Calculated properties

PBE+D3(BJ) predicts that VW2MoS8 in P3m1 has a volume per atom of 17.1 Å3/atom. DFT (PBE) gives Ba2LaTaO6 in R-3 (at 8 GPa) a volume per atom of 15.6 Å3/atom.